When the initial uptake of bis(ethylbenzene)molybdenum after the inhibitor aniline (100 Pa; a layer with a one-molecule gap in each cell wherever it stays) on bare Mo(110) vs. amorphous Si3N4, NH2 and NH densities 4.3 and 4.3 nm⁻² (precursor at 10 Pa) is calculated with transition-state theory on r2SCAN+rVV10 (no better than guessing on published processes) (remark: this method missed its lab check on sticking probabilities; first steps on ideal surfaces, not a film's selectivity; one patch of a glass that a learned potential made; the slab has a lower form; this approach missed its lab check on selectivity; uptake on Mo(110) may be too high; uptake on Si3N4 is rough), the log10(R_Mo(110)/R_Si3N4) for uptake at 150 °C is 18.2, the log10(R_Mo(110)/R_Si3N4) for uptake at 250 °C is 16.1 and the log10(R_Mo(110)/R_Si3N4) for uptake at 350 °C is 14.6.